Computed values

r2SCAN gives Ca3 Sc1 Se6 Y2 [C2/m] a reflectivity at 450 nm of 10 %, a reflectivity at 550 nm of 6 %, a reflectivity at 633 nm of 16 % and a reflectivity at 650 nm of 21 %. r2SCAN gives Ce1 Fe1 Ge3 [I4mm] a reflectivity at 450 nm of 50 %, a reflectivity at 550 nm of 53 %, a reflectivity at 633 nm of 50 % and a reflectivity at 650 nm of 50 %. r2SCAN predicts that Hf1 In1 Sc6 [P4/mmm] has a reflectivity at 450 nm of 46 %, a reflectivity at 550 nm of 53 %, a reflectivity at 633 nm of 55 % and a reflectivity at 650 nm of 55 %. r2SCAN predicts that Ir1 Sr1 Zn3 [P4/nmm] has a reflectivity at 450 nm of 48 %, a reflectivity at 550 nm of 56 %, a reflectivity at 633 nm of 54 % and a reflectivity at 650 nm of 54 %. r2SCAN+rVV10 gives Ag1 Mo6 Se6 [C2/m] a reflectivity at 450 nm of 45 %, a reflectivity at 550 nm of 43 %, a reflectivity at 633 nm of 41 % and a reflectivity at 650 nm of 40 %. r2SCAN predicts that Al12 Mg3 Zn1 [P4/mmm] has a reflectivity at 450 nm of 89 %, a reflectivity at 550 nm of 88 %, a reflectivity at 633 nm of 85 % and a reflectivity at 650 nm of 83 %. r2SCAN gives B4 Sc1 Ti1 [P6/mmm] a reflectivity at 450 nm of 50 %, a reflectivity at 550 nm of 46 %, a reflectivity at 633 nm of 44 % and a reflectivity at 650 nm of 44 %. r2SCAN predicts that Al1 Ga2 Y2 [P4/mbm] has a reflectivity at 450 nm of 53 %, a reflectivity at 550 nm of 48 %, a reflectivity at 633 nm of 50 % and a reflectivity at 650 nm of 51 %. r2SCAN predicts that Pd2ZrSn [P63/mmc] has a reflectivity at 450 nm of 52 %, a reflectivity at 550 nm of 47 %, a reflectivity at 633 nm of 42 % and a reflectivity at 650 nm of 41 %. r2SCAN gives C1 Ho1 Ru2 Si1 [Cmcm] a reflectivity at 450 nm of 45 %, a reflectivity at 550 nm of 49 %, a reflectivity at 633 nm of 49 % and a reflectivity at 650 nm of 49 %. r2SCAN+rVV10 predicts that Ca2Zn2I [P63/mmc] has a reflectivity at 450 nm of 40 %, a reflectivity at 550 nm of 43 %, a reflectivity at 633 nm of 54 % and a reflectivity at 650 nm of 56 %. r2SCAN gives Ba1 Ca1 Zn1 [I4mm] a reflectivity at 450 nm of 50 %, a reflectivity at 550 nm of 67 %, a reflectivity at 633 nm of 63 % and a reflectivity at 650 nm of 61 %.